Computed values

formula, space group, case, functional, remark, result, expt.
La2W2O9, P21/c, -, r2SCAN+U, -, formation enthalpy -3.00 eV atom⁻¹, "La2W2O9 (P-1): formation enthalpy = -3707 kJ/mol, or -2.955 eV/atom"
Nb5GaC2(103), Immm, -, r2SCAN, -, work function 4.60 eV, -
trigonal BaSi2, P-3m1, (11-22) surface, r2SCAN, -, E_surf 0.53 J m⁻², -
LiCaAl3N4, I4_1/a, element: Ca, "r2SCAN, harmonic", -, "lowest Γ-point optical phonon frequency (r2SCAN, negative if imaginary) 32 1/cm; r2SCAN maximum zone-center phonon frequency without the nonanalytic correction 887 1/cm; minimum r2SCAN phonon frequency at cell-doubling zone-boundary points (negative if imaginary) 31 1/cm; max. imag. phonon freq. (r2SCAN, listed as negative, 0 if none) 0 1/cm; highest r2SCAN phonon frequency 904 1/cm; mean phonon wavenumber at the r²SCAN level 461 1/cm", -
Sr2AlNbO6, Fm-3m, -, r2SCAN+rVV10, -, shear modulus 120 GPa; elastic modulus (E) 297 GPa, -
CuC4N2H4Cl2, C2/m, -, r2SCAN+rVV10, the magnetic order is undecided, net magnetization 0.08 Bohr magnetons per atom, -
Ho6ScSe8, Fm-3m, -, r2SCAN, -, volume per atom 24.3 Å³/atom, -
Li2YTa2O7, I4/mmm, -, r2SCAN, -, calculated electronic band gap 0.00 eV, -